Simulation summary

Formula	Symmetry	experiment	Functional	Heat of formation [eV per atom]
L12 NbCo3	Pm-3m	NbCo3 (phase not stated): formation enthalpy -14.1 kcal/mol, or -0.153 eV/atom (298 K)	DFT (r2SCAN)	0.00
NaMg₂AlTe₄	No. 7	-	r2SCAN+rVV10	-0.89
CoTe₃	No. 14	-	r2SCAN+rVV10	-0.09
TcSn15Ge31Si16O	P1	-	DFT (r2SCAN)	0.05
Pd2AlO6	Pbcn	-	DFT (r2SCAN)	-1.14
Ta₂N₃	No. 63	-	DFT (r2SCAN)	-1.09
Cu₁₈O₁₇(O₂)	No. 1	-	r2SCAN+U+rVV10	-0.74
orthorhombic CoTe2	Pnnm	formation enthalpy -19.5 kcal/mol, or -0.282 eV/atom (measured at 603-723 K, corrected to 298 K with estimated heat capacity change, emf cell)	DFT (r2SCAN)	-0.17
LiAlCr₂V₂O₈	No. 36	-	r2SCAN+U	-2.61
LuHf2ZrN5	Cm	-	DFT (r2SCAN)	-1.86
Ni3Pb2S2	R-3m	-	DFT (r2SCAN)	-0.38
SrYSc4Ga2Si2S2	Pmmn	-	DFT (r2SCAN)	-1.29